Calculated properties

TASK run on rhombohedral CdMgS5Zn3 in R3m, no. 160 finished: electron band mass = 0.26 mₑ
HISS+SOC run on Sr2NH in P-3m1, on the lattice of Ba2NH finished: calculated energy gap = 2.9 eV
BEEF-vdW run on trigonal Ag2Br6Th in P-31m, no. 162 finished: atomic volume = 34 Å³ per atom
HSE run on rock-salt PbSe in Fm-3m, +1% biaxial strain in the (110) plane finished: calculated energy gap = 0.7 eV; vs observed: unstrained PbSe (cubic, Fm-3m): band gap = 0.27 eV (300 K)